Computed values

When a F(O)-Y(Hf) pair in HZO (Pc, #7) (polar orthorhombic phase, Hf and Zr in alternate (001) planes, charge -2, on the O site with 2 Zr at 2.04 to 2.16 Å and 1 Hf at 2.13 Å, atom: Y with 7 O at 2.15 to 2.56 Å and 1 F at 2.35 Å, part of the defect) is calculated with PBEsol ΔSCF on r2SCAN geometries (remark: such values missed their lab check, which had only other elements; less sure, as charge may have moved towards the hole), the Y 3d core-level shift with respect to Y_Hf in the -1 charge state is 0.01 eV.
We ran r2SCAN ΔSCF on an Y(Hf)-v(O) pair in hafnium silicate (I41/amd, #141) (charge -1, atom: Y with 7 O at 2.22 to 2.40 Å, part of the defect) (remark: such values missed their lab check, which had only other elements) and found that its Y 3d core-level shift with respect to Y_Hf in the -1 charge state is 0.12 eV, its initial-state component of the Y 3d XPS chemical shift, referenced to yttrium substituting for hafnium in the -1 charge state is 0.36 eV and its final-state screening term in ΔE_B(Y 3d) relative to Y_Hf(q = -1) is -0.24 eV.